{"compound": "HfO4Zr", "space_group": "Pc", "system": "gold-on-hafnium substitution (Au_Hf), spin-polarized, total moment 0 μB at charge state -1 and 1 μB at charge state -2", "method": "HISS + one-dimensional multiphonon theory with HSE06 coupling", "remark": "such values missed their lab check badly, and real capture can be far faster", "direct multiphonon electron capture cross-section at 300 K, charge state -1 [cm²]": 1.8e-20}
{"compound": "C on O's site with added H near the interface of amorphous Al2O3 on β-Ga2O3(-201)", "system": "at a depth of 3.4 Å inside the β-Ga2O3, measured from interface 1", "method": "HISS", "remark": "one site in one model; a metastable level in HSE06; includes a wider rearrangement of the stack; the same calculation in HSE06 missed its lab check", "defect transition energy (+3/+2) measured upward from the top of the β-Ga2O3 valence band [eV]": 3.61}